{"formula": "Zn₇Cd₈CaTe₁₂Se₄", "sg": "P1, #1", "xc": "HSEsol", "theoretical energy band gap [eV]": 1.72}
{"formula": "TaSb3O8", "sg": "Pc", "xc": "HSE06", "theoretical energy band gap [eV]": 3.49}
{"formula": "orthorhombic AlSmO₃", "xc": "HSE06", "remark": "4f levels left out", "theoretical energy band gap [eV]": 6.37}
{"formula": "ordered Mg₀.₂₅Cd₀.₇₅CO₃", "sg": "R-3, #148", "xc": "HSE06", "theoretical energy band gap [eV]": 5.10}
{"formula": "InRbTe₂", "sg": "I4/mcm, #140", "xc": "DD-RSH-CAM with spin-orbit coupling", "theoretical energy band gap [eV]": 2.01}
{"formula": "AlCa₃Na₃P₄", "sg": "P6₃mc, #186", "xc": "evGW0", "theoretical energy band gap [eV]": 2.44}
{"formula": "Fe₅P₄O₁₆", "sg": "P-1, #2", "xc": "HSE06", "theoretical energy band gap [eV]": 1.44}
{"formula": "ordered Mg₀.₂₅Zn₀.₇₅Se", "sg": "I-42m, #121", "xc": "G0W0 with spin-orbit coupling", "theoretical energy band gap [eV]": 3.02}